With Boltzmann equation in the hybrid HSE06, we obtain for Cs2Te3 (cesium telluride) (space group Cmc21, no. 36) a proportion of lattice thermal conductivity due to interband phonon tunnelling at 300 K (Boltzmann transport, HSE06) of 26.62 %, a ratio of κ_L along the most conductive direction to that along the least conductive at 300 K (Boltzmann transport, HSE06) of 1.21, a phonon thermal conductivity κ_ph in the direction where it is lowest, from the Boltzmann equation with HSE06 at 300 K of 0.24 W m⁻¹ K⁻¹, a HSE06-BTE average phonon linewidth normalized by frequency at 300 K of 5.86 % and a κ_l,avg (HSE06, T = 300 K) of 0.259 W m⁻¹ K⁻¹.
Calculations on CuZn2V2O8 (copper zinc vanadium oxide) (space group P-1, no. 2) with Boltzmann equation in the hybrid HSE06 yield a proportion of lattice thermal conductivity due to interband phonon tunnelling at 300 K (Boltzmann transport, HSE06) of 6.37 % and a mean phonon Γ/ω (HSE06, 300 K) of 2.5 %.
With Boltzmann equation in the hybrid HSE06, we obtain for Ca4Sb2O9 (space group P-3c1, no. 165) a proportion of lattice thermal conductivity due to interband phonon tunnelling at 300 K (Boltzmann transport, HSE06) of 8.86 %, a ratio of κ_L along the most conductive direction to that along the least conductive at 300 K (Boltzmann transport, HSE06) of 1.03, a phonon thermal conductivity κ_ph in the direction where it is lowest, from the Boltzmann equation with HSE06 at 300 K of 4.97 W m⁻¹ K⁻¹, a mean phonon Γ/ω (HSE06, 300 K) of 1.7 % and a κ_l,avg (HSE06, T = 300 K) of 5.08 W m⁻¹ K⁻¹.
Calculations on TlAgCd2Se4 (thallium silver cadmium selenide) (space group Cm, no. 8) with Boltzmann equation in the hybrid HSE06 yield a proportion of lattice thermal conductivity due to interband phonon tunnelling at 300 K (Boltzmann transport, HSE06) of 5.89 % and a mean phonon Γ/ω (HSE06, 300 K) of 3.8 %.
Measurements on Ca4YO(BO3)3 (Cm) find a thermal conductivity of 3.01 W/(m K) (single crystal, along Z, 293 K, along dielectric axis Z). Calculations on Ca4YO(BO3)3 (space group Cm, no. 8) with Boltzmann equation in the hybrid HSE06 yield a proportion of lattice thermal conductivity due to interband phonon tunnelling at 300 K (Boltzmann transport, HSE06) of 33.97 %, a ratio of κ_L along the most conductive direction to that along the least conductive at 300 K (Boltzmann transport, HSE06) of 1.32, a phonon thermal conductivity κ_ph in the direction where it is lowest, from the Boltzmann equation with HSE06 at 300 K of 1.61 W m⁻¹ K⁻¹, a HSE06-BTE average phonon linewidth normalized by frequency at 300 K of 5.74 % and a κ_l,avg (HSE06, T = 300 K) of 1.79 W m⁻¹ K⁻¹.
With Boltzmann equation in the hybrid HSE06, we obtain for Y2Sc2Hg2O (yttrium scandium mercury oxide) (space group I4/mmm, no. 139) a proportion of lattice thermal conductivity due to interband phonon tunnelling at 300 K (Boltzmann transport, HSE06) of 1.50 % and a HSE06-BTE average phonon linewidth normalized by frequency at 300 K of 1.39 %.
With Boltzmann equation in the hybrid HSE06, we obtain for SrLaMgRuO6 (space group Pc, no. 7) a proportion of lattice thermal conductivity due to interband phonon tunnelling at 300 K (Boltzmann transport, HSE06) of 12.45 % and a mean phonon Γ/ω (HSE06, 300 K) of 2.7 %.
Calculations on SrV2O5 (strontium vanadium oxide) (space group Pmmn, no. 59) with Boltzmann equation in the hybrid HSE06 yield a proportion of lattice thermal conductivity due to interband phonon tunnelling at 300 K (Boltzmann transport, HSE06) of 4.14 % and a HSE06-BTE average phonon linewidth normalized by frequency at 300 K of 1.67 %.
With Boltzmann equation in the hybrid HSE06, we obtain for Sr3GaN3 (strontium gallium nitride) (space group P63/m, no. 176) a proportion of lattice thermal conductivity due to interband phonon tunnelling at 300 K (Boltzmann transport, HSE06) of 4.65 %, a ratio of κ_L along the most conductive direction to that along the least conductive at 300 K (Boltzmann transport, HSE06) of 1.54, a phonon thermal conductivity κ_ph in the direction where it is lowest, from the Boltzmann equation with HSE06 at 300 K of 4.10 W m⁻¹ K⁻¹, a HSE06-BTE average phonon linewidth normalized by frequency at 300 K of 2.37 % and a κ_l,avg (HSE06, T = 300 K) of 4.84 W m⁻¹ K⁻¹.
With Boltzmann equation in the hybrid HSE06, we obtain for ZnAl2Se2S2 (space group C2, no. 5) a proportion of lattice thermal conductivity due to interband phonon tunnelling at 300 K (Boltzmann transport, HSE06) of 0.52 %, a ratio of κ_L along the most conductive direction to that along the least conductive at 300 K (Boltzmann transport, HSE06) of 1.34, a phonon thermal conductivity κ_ph in the direction where it is lowest, from the Boltzmann equation with HSE06 at 300 K of 9.08 W m⁻¹ K⁻¹, a HSE06-BTE average phonon linewidth normalized by frequency at 300 K of 0.88 %, an average κ_L at 300 K (HSE06, BTE) of 10.64 W m⁻¹ K⁻¹ and an average lattice thermal conductivity at 300 K for a grain size of 20 nm (HSE06) of 2.13 W m⁻¹ K⁻¹.
With Boltzmann equation in the hybrid HSE06, we obtain for Ca4TiN4 (calcium titanium nitride) (space group P-1, no. 2) a proportion of lattice thermal conductivity due to interband phonon tunnelling at 300 K (Boltzmann transport, HSE06) of 11.93 %, a ratio of κ_L along the most conductive direction to that along the least conductive at 300 K (Boltzmann transport, HSE06) of 1.32, a phonon thermal conductivity κ_ph in the direction where it is lowest, from the Boltzmann equation with HSE06 at 300 K of 4.14 W m⁻¹ K⁻¹, a HSE06-BTE average phonon linewidth normalized by frequency at 300 K of 1.98 % and a κ_l,avg (HSE06, T = 300 K) of 4.68 W m⁻¹ K⁻¹.
With Boltzmann equation in the hybrid HSE06, we obtain for CF-type CaAl2O4 a proportion of lattice thermal conductivity due to interband phonon tunnelling at 300 K (Boltzmann transport, HSE06) of 5.86 %, a ratio of κ_L along the most conductive direction to that along the least conductive at 300 K (Boltzmann transport, HSE06) of 2.32, a phonon thermal conductivity κ_ph in the direction where it is lowest, from the Boltzmann equation with HSE06 at 300 K of 9.26 W m⁻¹ K⁻¹, a HSE06-BTE average phonon linewidth normalized by frequency at 300 K of 1.06 % and a κ_l,avg (HSE06, T = 300 K) of 13.6 W m⁻¹ K⁻¹.
With Boltzmann equation in the hybrid HSE06, we obtain for Ag3V2O8 (silver vanadium oxide) (space group P-1, no. 2) a proportion of lattice thermal conductivity due to interband phonon tunnelling at 300 K (Boltzmann transport, HSE06) of 6.26 % and a mean phonon Γ/ω (HSE06, 300 K) of 2.5 %.
With Boltzmann equation in the hybrid HSE06, we obtain for pyrochlore Ho2Sn2O7 a proportion of lattice thermal conductivity due to interband phonon tunnelling at 300 K (Boltzmann transport, HSE06) of 20.00 %, a ratio of κ_L along the most conductive direction to that along the least conductive at 300 K (Boltzmann transport, HSE06) of 1.00, a phonon thermal conductivity κ_ph in the direction where it is lowest, from the Boltzmann equation with HSE06 at 300 K of 2.77 W m⁻¹ K⁻¹, a HSE06-BTE average phonon linewidth normalized by frequency at 300 K of 4.70 % and a κ_l,avg (HSE06, T = 300 K) of 2.77 W m⁻¹ K⁻¹.
With Boltzmann equation in the hybrid HSE06, we obtain for CuCdF4 (copper cadmium fluoride) (space group I4/mcm, no. 140) a proportion of lattice thermal conductivity due to interband phonon tunnelling at 300 K (Boltzmann transport, HSE06) of 18.62 % and a mean phonon Γ/ω (HSE06, 300 K) of 5.4 %.
Calculations on β-Al2TiO5 (space group Cmcm, no. 63) with Boltzmann equation in the hybrid HSE06 yield a proportion of lattice thermal conductivity due to interband phonon tunnelling at 300 K (Boltzmann transport, HSE06) of 7.71 % and a HSE06-BTE average phonon linewidth normalized by frequency at 300 K of 2.78 %.
With Boltzmann equation in the hybrid HSE06, we obtain for EuGd2Te4 (europium gadolinium telluride) (space group P2/m, no. 10) a proportion of lattice thermal conductivity due to interband phonon tunnelling at 300 K (Boltzmann transport, HSE06) of 3.57 % and a HSE06-BTE average phonon linewidth normalized by frequency at 300 K of 1.25 %.
Calculations on NiV2O6 (nickel vanadium oxide) (space group P-1, no. 2) with Boltzmann equation in the hybrid HSE06 yield a proportion of lattice thermal conductivity due to interband phonon tunnelling at 300 K (Boltzmann transport, HSE06) of 12.77 % and a HSE06-BTE average phonon linewidth normalized by frequency at 300 K of 2.04 %.
As measured, ZnSiAs2 (I-42d) has a thermal conductivity of 0.14 W/(cm K) (300 K). With Boltzmann equation in the hybrid HSE06, we obtain for chalcopyrite ZnSiAs2 (space group I-42d) a proportion of lattice thermal conductivity due to interband phonon tunnelling at 300 K (Boltzmann transport, HSE06) of 0.76 %, a ratio of κ_L along the most conductive direction to that along the least conductive at 300 K (Boltzmann transport, HSE06) of 1.03, a phonon thermal conductivity κ_ph in the direction where it is lowest, from the Boltzmann equation with HSE06 at 300 K of 20.70 W m⁻¹ K⁻¹, a mean phonon Γ/ω (HSE06, 300 K) of 0.5 % and an average κ_L at 300 K (HSE06, BTE) of 21.06 W m⁻¹ K⁻¹.
With Boltzmann equation in the hybrid HSE06, we obtain for Sr2Cu3O5 (strontium copper oxide) (space group Cmmm, no. 65) a proportion of lattice thermal conductivity due to interband phonon tunnelling at 300 K (Boltzmann transport, HSE06) of 8.12 % and a HSE06-BTE average phonon linewidth normalized by frequency at 300 K of 2.49 %.
With Boltzmann equation in the hybrid HSE06, we obtain for BaLu2O4 (space group Cmcm) a proportion of lattice thermal conductivity due to interband phonon tunnelling at 300 K (Boltzmann transport, HSE06) of 5.00 %, a ratio of κ_L along the most conductive direction to that along the least conductive at 300 K (Boltzmann transport, HSE06) of 1.65, a phonon thermal conductivity κ_ph at 300 K in the direction of poorest heat conduction, calculated with HSE06 of 5.62 W m⁻¹ K⁻¹, a HSE06-BTE average phonon linewidth normalized by frequency at 300 K of 2.50 % and an average κ_L at 300 K (HSE06, BTE) of 6.95 W m⁻¹ K⁻¹.
Calculations on BiInO3 (space group Pna21) with Boltzmann equation in the hybrid HSE06 yield a proportion of lattice thermal conductivity due to interband phonon tunnelling at 300 K (Boltzmann transport, HSE06) of 27.36 %, a ratio of κ_L along the most conductive direction to that along the least conductive at 300 K (Boltzmann transport, HSE06) of 1.42, a phonon thermal conductivity κ_ph in the direction where it is lowest, from the Boltzmann equation with HSE06 at 300 K of 1.57 W m⁻¹ K⁻¹, a HSE06-BTE average phonon linewidth normalized by frequency at 300 K of 5.49 % and a κ_l,avg (HSE06, T = 300 K) of 1.94 W m⁻¹ K⁻¹.
Calculations on Be2TeSe (space group I-42d, no. 122) with Boltzmann equation in the hybrid HSE06 yield a proportion of lattice thermal conductivity due to interband phonon tunnelling at 300 K (Boltzmann transport, HSE06) of 0.43 %, a maximum-to-minimum directional phonon thermal conductivity ratio at 300 K from HSE06 of 1.02, a phonon thermal conductivity κ_ph at 300 K in the direction of poorest heat conduction, calculated with HSE06 of 46.09 W m⁻¹ K⁻¹, a mean phonon Γ/ω (HSE06, 300 K) of 0.2 % and an average κ_L at 300 K (HSE06, BTE) of 46.33 W m⁻¹ K⁻¹.
With Boltzmann equation in the hybrid HSE06, we obtain for ZnAlSbTe (space group R3m) a proportion of lattice thermal conductivity due to interband phonon tunnelling at 300 K (Boltzmann transport, HSE06) of 0.26 %, a ratio of κ_L along the most conductive direction to that along the least conductive at 300 K (Boltzmann transport, HSE06) of 1.13, a phonon thermal conductivity κ_ph in the direction where it is lowest, from the Boltzmann equation with HSE06 at 300 K of 14.23 W m⁻¹ K⁻¹, a mean phonon Γ/ω (HSE06, 300 K) of 0.6 % and a κ_l,avg (HSE06, T = 300 K) of 15.44 W m⁻¹ K⁻¹.